Calculated properties

ordered Sc0.5Ga0.5N in Pmn21 by AM05 (remark: doubtful: it includes the strain energy of another functional's geometry) → formation energy from the elements -1.22 eV per atom
Al2InN3 in Pm by SevenNet-0+D3(BJ) (machine-learned potential) → formation energy from the elements -0.95 eV per atom
YGdSb2 in R-3m by PET-OMat-S (machine-learned potential) → formation energy from the elements -1.17 eV per atom
In4GaSb4P in Imm2 by PET-OMAD-S (machine-learned potential) → formation energy from the elements -0.08 eV per atom